formula  symmetry  system  functional  magnetic moment [μ_B/atom]
BFeW  Pnma  -  GGA-PBE  0.00
cobalt aluminide  R-3m  magnetic ordering: ferromagnetic  BLYP  0.37